First-principles data

## Sn2Ge3Si3 [P3m1], In substituting for Ge (site 3 of 3), 1 in 12
r²SCAN+D3(BJ) results
remark: doubtful
net spin moment of the cell: 0.404 μB
largest spin moment on one atom: 0.024 μB